tantalum silicide TaSi2 (P6_222, no. 180), Sc_Si defect / optB86b-vdW on r2SCAN geometries (remark: not checked against measurements) / solution energy of Sc relative to bulk Sc and bulk Si: 1.16 eV
Ru2Al3 intermetallic (I4/mmm, no. 139), Y_Al defect, lowest-energy inequivalent site, rich limits bounded by the elemental phases or spontaneous vacancy formation, competing compounds not considered / PBEsol on r2SCAN geometries (remark: not checked against measurements) / defect formation energy of dissolved Y, Ru-rich chemical potentials, bulk Y reference: 0.25 eV / defect formation energy of dissolved Y, Al-rich chemical potentials, bulk Y reference: 1.36 eV
P interstitial in a-Ti42Si8N50, relaxation started from the biggest holes in the network, averaged over sites / PBEsol on r2SCAN geometries (remark: not checked against measurements; a learned potential made the glass; the glass settled further at some sites) / insertion energy relative to bulk P: -0.33 eV
vanadium nitride VN (P-6m2, no. 187), Y_V defect / optB86b-vdW on r2SCAN geometries (remark: not checked against measurements; a structure wasn't relaxed in its final electronic state) / solution energy of Y relative to bulk Y and bulk V: 3.60 eV
TaC (Fm-3m), Bi on Ta's site / PBEsol on r2SCAN geometries (remark: not checked against measurements) / solution energy of Bi relative to bulk Bi and bulk Ta: 7.80 eV
Ta2N (P-31m), Bi on Ta's site / optB86b-vdW on r2SCAN geometries (remark: not checked against measurements) / solution energy of Bi relative to bulk Bi and bulk Ta: 5.32 eV
nickel silicide Ni3Si (Pm-3m, no. 221), K_Si defect / r2SCAN meta-GGA (remark: not checked against measurements) / solution energy of K relative to bulk K and bulk Si: 6.89 eV
W interstitial in a-Ta3N5, q = +4 e, Fermi level in mid-gap, arithmetic mean over the global-minimum sites of the cells / HSE06 on r2SCAN geometries (remark: not checked against measurements; a learned potential made the glass; charge or spin leaves the guest in some cells; the glass settled further in some cells; an electronic state is unsure) / insertion energy relative to an isolated W atom: -11.70 eV
interstitial Mo atom in densified a-SiO2, in the 0 charge state, mean over the most stable site of each cell / DD-PBE0 on r2SCAN geometries (remark: not checked against measurements; the glass is a bond-switching model) / insertion energy relative to an isolated Mo atom: -0.58 eV
an extra La atom in hydrogenated amorphous silicon carbonitride (SiCN:H) with 21% H, charge 0, mean over cells' lowest sites / DD-PBE0 on r2SCAN geometries (remark: not checked against measurements; the glass is a bond-switching model; the guest binds to a flaw of the glass in some cells; the glass settled further in some cells) / insertion energy relative to an isolated La atom: -6.74 eV
amorphous La2Si2O7, one H2 molecule, at one cell's lowest site, centred 2.7 Å from the nearest atom of the undisturbed glass, closest contact H to O 2.48 Å / PBE0-D3(BJ) on r2SCAN+rVV10 geometries (remark: not checked against measurements; a learned potential made the glass) / E(host + dissolved gas) − E(host) − E(free gas): -0.16 eV
RuSi (Pm-3m), Ir on Si's site / r2SCAN meta-GGA (remark: not checked against measurements) / solution energy of Ir relative to bulk Ir and bulk Si: 2.90 eV